r2SCAN+rVV10 predicts that single ruthenium atom on free-standing graphene with a C monovacancy under a 4% biaxial tensile strain (relaxed adsorbed position, 71 atoms per periodic cell of the sheet) has a work function on the adatom side of the sheet of 4.24 eV.

rev-vdW-DF2 gives iridium (211) substrate carrying an adsorbed layer of atomic hydrogen (surface cell area 1.09 nm²) a Φ at 23.8 adsorbates per nm² of 5.04 eV and a layer-averaged Bader charge of the adsorbates at a surface density of 23.8 nm⁻² of -0.06 e.

rev-vdW-DF2 predicts that an adlayer of acac on Al-terminated θ-CuAl2(001) (1.46 nm² cell, acac: acetylacetonate) (remark: the surface itself rearranges; a forced packing, past saturation) has a Φ at 4.8 adsorbates per nm² of 2.39 eV, a Φ at 5.5 adsorbates per nm² of 2.76 eV and a layer-averaged Bader charge of the adsorbates at a surface density of 5.5 nm⁻² of -1.34 e.

r²SCAN gives a freestanding [111]-oriented nanowire, 0.75 nm in diameter, of RhSi (rhodium monosilicide) (P213) (28 atoms per unit cell, composition Rh14Si14) (remark: this method missed its lab check on elements' work functions; partly reconstructed from the ideal cut; counted from a Fermi level inside its gap) a WF of 4.69 eV.

r2SCAN+rVV10 gives NiAl (110) surface, bare before adsorption, with 13.0 × 10¹⁴ O atoms/cm² adsorbed (0.92 nm² surface cell) (remark: a rebuilt layer, which a real surface needn't reach; r2SCAN+rVV10's magnetism here may be an artefact; this method missed its lab check on level shifts) a surface work function of 5.35 eV and a modification-induced work function change, ΔΦ of 0.48 eV.

r2SCAN+rVV10 gives coherently strained Pt on Rh(111) (1 monolayer) (remark: the slab's magnetism may be an artefact) a workfunction of 5.63 eV, a minimum first-layer–substrate Rh distance of 2.77 Å, a Bader charge per atom in the first layer of -0.13 e, an absolute Hirshfeld spin moment per atom of the top layer of 0.02 μ_B and a d-band center of the top layer relative to the Fermi level of -2.73 eV.

RPBE//r2SCAN+rVV10 gives copper (110) surface, bare before adsorption, with 1.4 × 10¹⁴ Cl atoms/cm² adsorbed (0.72 nm² surface cell) (remark: r2SCAN+rVV10 missed its lab check on level shifts) a surface work function of 4.78 eV and a modification-induced work function change, ΔΦ of 0.48 eV.

r²SCAN gives a freestanding 1.48-nm-thick (110)-oriented thin film of RuAl (ruthenium monoaluminide) (Pm-3m) (7 monolayers) (remark: this method missed its lab check on elements' work functions; magnetic here, unlike the bulk, perhaps spuriously) a WF of 4.78 eV.

r2SCAN+rVV10 predicts that one Au atom on free-standing graphene with a trivacancy (relaxed adsorbed position, 69 atoms per periodic cell of the sheet) has a work function on the adatom side of the sheet of 4.36 eV.

r2SCAN+rVV10 gives coherently strained Ni on W(100) (θ = 2 ML) (remark: the slab's magnetism may be an artefact) a workfunction of 4.04 eV, a minimum first-layer–substrate W distance of 2.53 Å, a Bader charge per atom in the first layer of -0.38 e, an absolute Hirshfeld spin moment per atom of the top layer of 0.03 μ_B and a d-band center of the top layer relative to the Fermi level of -1.26 eV.

r2SCAN+rVV10 gives an inhibitor layer of imidazole (bound by imidazole → C3H3N2* + ½ H2) on bare TiN(100) slab (inhibitor coverage 0.6 nm⁻² (molecules), 1.78 nm² cell) a work function (WF) of 3.33 eV.

rev-vdW-DF2 predicts that Ti/C54-TiSi2(111) adlayer system with atomic Ti on the Si termination (surface cell area 1.36 nm²) (remark: the surface itself rearranges; at best metastable in rev-vdW-DF2; the program warned about an electronic state; may be far too high, as forms that rebuild the surface were set aside) has a Φ at 7.3 adsorbates per nm² of 3.72 eV, a layer-averaged Bader charge of the adsorbates at a surface density of 7.3 nm⁻² of 0.89 e, a Φ at 22.0 adsorbates per nm² of 3.69 eV and a layer-averaged Bader charge of the adsorbates at a surface density of 22.0 nm⁻² of 0.38 e.

rev-vdW-DF2 predicts that an adlayer of TiCp on Al-terminated γ-TiAl(110) (surface cell area 1.37 nm²) has a Φ at 3.7 adsorbates per nm² of 3.80 eV, a layer-averaged Bader charge of the adsorbates at a surface density of 3.7 nm⁻² of 0.33 e, a Φ at 4.4 adsorbates per nm² of 3.91 eV and a layer-averaged Bader charge of the adsorbates at a surface density of 4.4 nm⁻² of 0.30 e.

r2SCAN+rVV10 gives pseudomorphic Re on Rh(111) (1 monolayer) (remark: the slab's magnetism may be an artefact) a workfunction of 5.66 eV, a minimum first-layer–substrate Rh distance of 2.60 Å, a Bader charge per atom in the first layer of 0.15 e, an absolute Hirshfeld spin moment per atom of the top layer of 0.00 μ_B and a d-band center of the top layer relative to the Fermi level of -1.04 eV.

r2SCAN+rVV10 predicts that a pseudomorphic Mg film on the bare TiC(100) surface (1 monolayer) has a workfunction of 3.75 eV, a minimum first-layer–substrate C distance of 2.20 Å and an absolute Hirshfeld spin moment per atom of the top layer of 0.00 μ_B.

r2SCAN+rVV10 predicts that a pseudomorphic Rh film on the bare Ta-terminated θ-TaN(0001) surface (θ = 2 ML) (remark: the slab's magnetism may be an artefact) has a workfunction of 4.90 eV, a minimum first-layer–substrate Ta distance of 2.69 Å, a Bader charge per atom in the first layer of -0.45 e, an absolute Hirshfeld spin moment per atom of the top layer of 1.34 μ_B and a d-band center of the top layer relative to the Fermi level of -1.48 eV.

rev-vdW-DF2 predicts that an adlayer of SiCl on Si-terminated HfSi(210) (axes b < c < a) (1.07 nm² cell) (remark: at best metastable in rev-vdW-DF2; lies above a mixture of thinner and denser layers in rev-vdW-DF2) has a Φ at 7.5 adsorbates per nm² of 5.33 eV and a layer-averaged Bader charge of the adsorbates at a surface density of 7.5 nm⁻² of -0.27 e.

rev-vdW-DF2 gives an adlayer of WCp on Si-terminated tetragonal WSi2(112) (surface cell area 1.66 nm²) (remark: a forced packing, past saturation) a Φ at 4.8 adsorbates per nm² of 4.00 eV and a layer-averaged Bader charge of the adsorbates at a surface density of 4.8 nm⁻² of 0.05 e.

rev-vdW-DF2 predicts that an adsorbed CH3 layer on N-terminated ε-phase TaN(10-11) (surface cell area 1.12 nm²) has a Φ at 0.9 adsorbates per nm² of 4.40 eV, a layer-averaged Bader charge of the adsorbates at a surface density of 0.9 nm⁻² of -0.50 e, a Φ at 3.6 adsorbates per nm² of 4.46 eV, a layer-averaged Bader charge of the adsorbates at a surface density of 3.6 nm⁻² of -0.50 e, a Φ at 5.4 adsorbates per nm² of 4.58 eV and a layer-averaged Bader charge of the adsorbates at a surface density of 5.4 nm⁻² of -0.48 e.

r2SCAN+rVV10 predicts that pseudomorphic Ti on bare TiN(111), ending in Ti (2 monolayers) (remark: the slab's magnetism may be an artefact) has a workfunction of 4.11 eV, a minimum first-layer–substrate Ti distance of 2.97 Å, an absolute Hirshfeld spin moment per atom of the top layer of 1.25 μ_B and a d-band center of the top layer relative to the Fermi level of 1.12 eV.

rev-vdW-DF2 predicts that an adlayer of atomic I on Al/Sc-terminated Al3Sc(111) (1.16 nm² cell) has a Φ at 3.4 adsorbates per nm² of 4.58 eV, a layer-averaged Bader charge of the adsorbates at a surface density of 3.4 nm⁻² of -0.63 e, a Φ at 4.3 adsorbates per nm² of 4.55 eV, a layer-averaged Bader charge of the adsorbates at a surface density of 4.3 nm⁻² of -0.63 e, a Φ at 5.2 adsorbates per nm² of 4.58 eV and a layer-averaged Bader charge of the adsorbates at a surface density of 5.2 nm⁻² of -0.63 e.

RPBE on rescaled r2SCAN geometries predicts that a freestanding 1.06-nm-thick (110)-oriented thin film of IrAl (Pm-3m) (5 layers of atoms, upper face decorated with ordered chlorine adatoms at an areal density of 7.9 nm⁻²) (remark: this method missed its lab check on elements' work functions) has an electron work function W, mean of the top and bottom sides of 5.00 eV.

r²SCAN gives a freestanding 1.17-nm-thick (001)-oriented thin film of MoSi2 (moly disilicide) (I4/mmm) (9 atomic layers, Si termination top and bottom, bulk-truncated d_12(Si–Mo) = 1.29 Å, ordered H adatoms (9.7 nm⁻²) on the top face only) (remark: this method missed its lab check on elements' work functions) an electron work function W, mean of the top and bottom sides of 4.74 eV.

r2SCAN+rVV10 gives coherently strained Al on Ta(110) (θ = 2 ML) a workfunction of 4.44 eV, a minimum first-layer–substrate Ta distance of 2.78 Å, a Bader charge per atom in the first layer of -0.05 e and an absolute Hirshfeld spin moment per atom of the top layer of 0.00 μ_B.

r2SCAN+rVV10 gives free-standing graphene with a divacancy whose 4 rim atoms are replaced by N and O in turn (periodic sheet model, 70 atoms per supercell) a work function of 4.34 eV.

rev-vdW-DF2 gives the (110) facet of CsCl-type RuSi, Ru/Si-terminated, with adsorbed CH3O (surface cell area 0.97 nm²) (remark: the surface itself rearranges) a Φ at 9.3 adsorbates per nm² of 3.47 eV and a layer-averaged Bader charge of the adsorbates at a surface density of 9.3 nm⁻² of -0.79 e.

rev-vdW-DF2 predicts that adsorbed CO on the (111) surface of platinum (surface cell area 1.29 nm²) has a Φ at 0.8 adsorbates per nm² of 6.15 eV, a layer-averaged Bader charge of the adsorbates at a surface density of 0.8 nm⁻² of -0.20 e, a Φ at 2.3 adsorbates per nm² of 6.17 eV, a layer-averaged Bader charge of the adsorbates at a surface density of 2.3 nm⁻² of -0.08 e, a Φ at 4.7 adsorbates per nm² of 6.16 eV and a layer-averaged Bader charge of the adsorbates at a surface density of 4.7 nm⁻² of -0.06 e.

r2SCAN+rVV10 gives pseudomorphic Ru on bare ZrN(100) (3 monolayers) a workfunction of 4.33 eV, a minimum first-layer–substrate N distance of 2.09 Å, a Bader charge per atom in the first layer of -0.24 e, an absolute Hirshfeld spin moment per atom of the top layer of 0.75 μ_B and a d-band center of the top layer relative to the Fermi level of -1.32 eV.

PBEsol on rescaled r2SCAN geometries gives a free-standing 0.95 nm thick (100) film of Mo (Im-3m) (6 atomic layers) (remark: this method missed its lab check on elements' work functions) a WF of 3.95 eV.

rev-vdW-DF2 gives an ethylcyclopentadienyl (EtCp) adlayer on Ru(0001) (surface cell area 1.02 nm²) a Φ at 1.0 adsorbates per nm² of 4.12 eV, a layer-averaged Bader charge of the adsorbates at a surface density of 1.0 nm⁻² of -0.31 e, a Φ at 2.0 adsorbates per nm² of 3.84 eV, a layer-averaged Bader charge of the adsorbates at a surface density of 2.0 nm⁻² of -0.46 e, a Φ at 2.9 adsorbates per nm² of 3.42 eV and a layer-averaged Bader charge of the adsorbates at a surface density of 2.9 nm⁻² of -0.51 e.

rev-vdW-DF2 predicts that a NH adlayer on the Si-terminated PtSi(011) surface (axes b < a < c) (surface cell area 1.58 nm²) (remark: the surface itself rearranges; at best metastable in rev-vdW-DF2; lies above a mixture of thinner and denser layers in rev-vdW-DF2) has a Φ at 11.4 adsorbates per nm² of 4.46 eV, a layer-averaged Bader charge of the adsorbates at a surface density of 11.4 nm⁻² of -1.21 e, a Φ at 12.0 adsorbates per nm² of 4.52 eV and a layer-averaged Bader charge of the adsorbates at a surface density of 12.0 nm⁻² of -1.19 e.

RPBE on rescaled r2SCAN geometries gives a freestanding [2-1-10]-oriented nanowire, 0.63 nm in diameter, of Os (osmium) (P63/mmc) (6-atom repeat unit) (remark: this method missed its lab check on elements' work functions) a WF of 4.66 eV.